formula, system, theory, remark, result
Y2Si2O7 in the amorphous state, "one Ar atom, at one cell's bottleneck, in a ring of 4 Y, 2 Si and 6 O atoms, centred 1.83 Å from the nearest atom of the undisturbed glass, closest contact Ar to O 2.56 Å, at the transition state", r2SCAN+rVV10, "a learned potential made the glass; bonds of the glass change; one of the path's saddles is unconfirmed, so the barrier may be too low", rigid-host harmonic ω_max of the guest 290 cm-1; 2nd highest harmonic frequency of the guest (host atoms fixed) 210 cm-1
La2Si2O7 in the amorphous state, "one Kr atom, single-cell bottleneck, center-to-nearest-atom distance 1.67 Å in the pristine glass, closest approach 2.85 Å between Kr and O, evaluated at the transition state", r2SCAN+rVV10, "a learned potential made the glass; bonds of the glass change; a lower path may be missing; the top is approximate, as no saddle converged", rigid-host harmonic ω_max of the guest 190 cm-1; 2nd highest harmonic frequency of the guest (host atoms fixed) 120 cm-1
amorphous GeS2, "one CO2 molecule, at one cell's lowest site, centred 2.67 Å from the nearest atom of the undisturbed glass, closest contact O to Ge 2.52 Å, at rest", r2SCAN+rVV10, a learned potential made the glass, "rigid-host harmonic ω_max of the guest 2400 cm-1; 2nd highest harmonic frequency of the guest (host atoms fixed) 1350 cm-1; ω_harm of the guest (3rd highest mode, fixed host) 630 cm-1; harmonic vibrational frequency of the guest's 4th highest mode with the glass atoms frozen 550 cm-1; harmonic vibrational frequency of the guest's 5th highest mode with the glass atoms frozen 170 cm-1; harmonic vibrational frequency of the guest's 6th highest mode with the glass atoms frozen 110 cm-1"
Zr2Al2O7 in the amorphous state, "one N2 molecule, static structure, most stable location in one simulation box, center-to-nearest-atom distance in undisturbed glass: 1.53 Å, shortest contact: N···O 2.24 Å", r2SCAN+rVV10, "a learned potential made the glass; bonds of the glass change; for the intact gas, which may also react with the glass", "rigid-host harmonic ω_max of the guest 2440 cm-1; 2nd highest harmonic frequency of the guest (host atoms fixed) 400 cm-1; ω_harm of the guest (3rd highest mode, fixed host) 290 cm-1; harmonic vibrational frequency of the guest's 4th highest mode with the glass atoms frozen 270 cm-1; harmonic vibrational frequency of the guest's 5th highest mode with the glass atoms frozen 250 cm-1; harmonic vibrational frequency of the guest's 6th highest mode with the glass atoms frozen 210 cm-1"
amorphous Al2O3, "one triplet O2 molecule, at one cell's lowest site, centred 2.36 Å from the nearest atom of the undisturbed glass, closest contact O to Al 2.37 Å, at rest", r2SCAN+rVV10, a learned potential made the glass; the search can miss sites where the gas takes an electron or reacts, "rigid-host harmonic ω_max of the guest 1570 cm-1; 2nd highest harmonic frequency of the guest (host atoms fixed) 280 cm-1; ω_harm of the guest (3rd highest mode, fixed host) 200 cm-1; harmonic vibrational frequency of the guest's 4th highest mode with the glass atoms frozen 180 cm-1; harmonic vibrational frequency of the guest's 5th highest mode with the glass atoms frozen 150 cm-1; harmonic vibrational frequency of the guest's 6th highest mode with the glass atoms frozen 110 cm-1"
amorphous GeSe2, "one triplet O2 molecule, at one cell's bottleneck, centred 2.46 Å from the nearest atom of the undisturbed glass, closest contact O to Se 2.88 Å, at the transition state", r2SCAN+rVV10, "a learned potential made the glass; the search can miss sites where the gas takes an electron or reacts; the top is approximate, as no saddle converged", "rigid-host harmonic ω_max of the guest 1530 cm-1; 2nd highest harmonic frequency of the guest (host atoms fixed) 160 cm-1; ω_harm of the guest (3rd highest mode, fixed host) 140 cm-1; harmonic vibrational frequency of the guest's 4th highest mode with the glass atoms frozen 140 cm-1; harmonic vibrational frequency of the guest's 5th highest mode with the glass atoms frozen 120 cm-1"
amorphous Na2Si2O5, "one H2O molecule, at one cell's bottleneck, in a ring of 1 Na, 5 Si and 6 O atoms, centred 2.21 Å from the nearest atom of the undisturbed glass, closest contact H to O 1.58 Å, at the transition state", r2SCAN+rVV10, "a learned potential made the glass; for the intact gas, which may also react with the glass; a lower path may be missing", "rigid-host harmonic ω_max of the guest 3610 cm-1; 2nd highest harmonic frequency of the guest (host atoms fixed) 3480 cm-1; ω_harm of the guest (3rd highest mode, fixed host) 1640 cm-1; harmonic vibrational frequency of the guest's 4th highest mode with the glass atoms frozen 760 cm-1; harmonic vibrational frequency of the guest's 5th highest mode with the glass atoms frozen 710 cm-1; harmonic vibrational frequency of the guest's 6th highest mode with the glass atoms frozen 640 cm-1"
borosilicate glass with four B to 15 Si (modelled as Si30B8O72), "one N2 molecule, at one cell's lowest site, centred 3.4 Å from the nearest atom of the undisturbed glass, closest contact N to O 3.21 Å, at rest", r2SCAN+rVV10, the glass is a bond-switching model, "rigid-host harmonic ω_max of the guest 2490 cm-1; 2nd highest harmonic frequency of the guest (host atoms fixed) 80 cm-1; ω_harm of the guest (3rd highest mode, fixed host) 60 cm-1; harmonic vibrational frequency of the guest's 4th highest mode with the glass atoms frozen 40 cm-1"
amorphous InGaZnO4, "one Kr atom, at one cell's lowest site, centred 1.2 Å from the nearest atom of the undisturbed glass, closest contact Kr to O 2.70 Å, at rest", r2SCAN+rVV10, a learned potential made the glass; bonds of the glass change, "rigid-host harmonic ω_max of the guest 160 cm-1; 2nd highest harmonic frequency of the guest (host atoms fixed) 140 cm-1; ω_harm of the guest (3rd highest mode, fixed host) 90 cm-1"
GeO2 in the amorphous state, "one NH3 molecule, static structure, most stable location in one simulation box, center-to-nearest-atom distance in undisturbed glass: 2.54 Å, shortest contact: H···O 1.79 Å", r2SCAN+rVV10, a learned potential made the glass, "rigid-host harmonic ω_max of the guest 3520 cm-1; 2nd highest harmonic frequency of the guest (host atoms fixed) 3450 cm-1; ω_harm of the guest (3rd highest mode, fixed host) 3290 cm-1; harmonic vibrational frequency of the guest's 4th highest mode with the glass atoms frozen 1640 cm-1; harmonic vibrational frequency of the guest's 5th highest mode with the glass atoms frozen 1610 cm-1; harmonic vibrational frequency of the guest's 6th highest mode with the glass atoms frozen 1310 cm-1"
amorphous TiSi2O6, "one NH3 molecule, at one cell's lowest site, centred 2.3 Å from the nearest atom of the undisturbed glass, closest contact H to O 1.78 Å, at rest", r2SCAN+rVV10, a learned potential made the glass; bonds of the glass change; counted from a lower form of the glass, harmonic vibrational frequency of the guest's 7th highest mode with the glass atoms frozen 700 cm-1; harmonic vibrational frequency of the guest's 8th highest mode with the glass atoms frozen 670 cm-1; harmonic vibrational frequency of the guest's 9th highest mode with the glass atoms frozen 410 cm-1; harmonic vibrational frequency of the guest's 10th highest mode with the glass atoms frozen 300 cm-1; harmonic vibrational frequency of the guest's 11th highest mode with the glass atoms frozen 210 cm-1; harmonic vibrational frequency of the guest's 12th highest mode with the glass atoms frozen 180 cm-1
HfAl2O5 in the amorphous state, "one H2 molecule, single-cell bottleneck, center-to-nearest-atom distance 1.61 Å in the pristine glass, closest approach 1.74 Å between H and O, evaluated at the transition state", r2SCAN+rVV10, "a learned potential made the glass; bonds of the glass change; for the intact gas, which may also react with the glass; one of the path's saddles is unconfirmed, so the barrier may be too low", "rigid-host harmonic ω_max of the guest 4190 cm-1; 2nd highest harmonic frequency of the guest (host atoms fixed) 1120 cm-1; ω_harm of the guest (3rd highest mode, fixed host) 900 cm-1; harmonic vibrational frequency of the guest's 4th highest mode with the glass atoms frozen 830 cm-1; harmonic vibrational frequency of the guest's 5th highest mode with the glass atoms frozen 740 cm-1"
amorphous Sc2O3, "one He atom, at one cell's bottleneck, in a ring of 4 Sc and 4 O atoms, centred 1.5 Å from the nearest atom of the undisturbed glass, closest contact He to O 2.04 Å, at the transition state", r2SCAN+rVV10, a learned potential made the glass, rigid-host harmonic ω_max of the guest 760 cm-1; 2nd highest harmonic frequency of the guest (host atoms fixed) 550 cm-1